DFT results

2H delafossite cuprous aluminate, Cd atom occupying a Cu lattice site, 1 out of 8
functional: HSE06
calculated widest gap near the Fermi level: 1.283 eV
calculated gap between filled and empty levels: 0.409 eV
net spin moment of the cell: 1 μB
largest spin moment on one atom: 0.188 μB

monoclinic Sr2Y2O5 [C2/m]
functional: PBEsol
remark: doubtful
hole mass (harmonic mean over directions): 1.288 m_e

tetragonal Nb7Mo [P4/mmm]
functional: r²SCAN
density of states within about 0.4 eV of the Fermi level: 1.231 states/eV per atom

tetragonal Ti2Ir [I4/mmm]
functional: MS-PBEl
density of states within about 0.4 eV of the Fermi level: 0.511 states/eV per atom

cubic Rh4InSe8 [F-43m], (001) surface plane, 15.8 Å slab
functional: r2SCAN+D3(BJ)-ATM
surface energy: 0.49 J/m²

Ba2MgBi2 [Cmc21], (100) surface, 9.9 Å film
functional: LDA
ionization potential: 3.71 eV

monoclinic titanium disilicide (TiSi2) [C2/c], Pd atom occupying a Si lattice site (12-fold site), 1 out of 20
functional: r²SCAN
density of states within about 0.4 eV of the Fermi level: 0.338 states/eV per atom

Hg2Zn4STe5 [P1], In substituting for Zn (site 4 of 4), 1 in 12
functional: GAM
remark: doubtful: it includes the strain energy of another functional's geometry
substitution energy: 0.53 eV

hexagonal Y6RuSb2 [P-62m], neutral native Ru interstitial, 27-atom simulation cell
functional: PBEsol
density of states within about 0.4 eV of the Fermi level: 0.872 states/eV per atom

ZrFe6P4 [P-6m2]
functional: PBEsol
density of states within about 0.4 eV of the Fermi level: 0.724 states/eV per atom

Ba2NiF6 [P-3m1], (10-10) surface, 9.9 Å film
functional: r2SCAN+rVV10
net magnetic moment: 0.22 μB per atom

monoclinic magnesium tungstate (MgWO4) [C2/c]
functional: r2SCAN+rVV10
remark: doubtful: it includes the strain energy of another functional's geometry
formation energy: -2.61 eV per atom
experiment: MgWO4 (P2/c): formation enthalpy = -345.2 kcal/mol (298 K)